DFT results

crystal, system, method, result
gaseous Ni(PF3)3, -, PBE0-D3(BJ), r(Ni-P) between the central atom and the ligand 2.073 angstrom; IAO net atomic charge on the central nickel atom 0.04 e; atoms-in-molecules (AIM) charge of the central Ni atom 0.02 e
gaseous Ni(PF3)4, -, PBE0-D3(BJ), r(Ni-P) between the central atom and the ligand 2.074 angstrom; IAO net atomic charge on the central nickel atom 0.19 e; atoms-in-molecules (AIM) charge of the central Ni atom -0.09 e
gaseous Ni(PF3)2, name: bis(trifluorophosphine)nickel, ωB97X-D3(BJ), distance between the central Ni atom and a coordinating P atom 2.052 angstrom; P-Ni-P bond angle 128 °
gaseous Ni(PH3)⁻, "doublet, anion of: (phosphine)nickel", ωB97X-D3(BJ), Ni-P internuclear distance 2.707 angstrom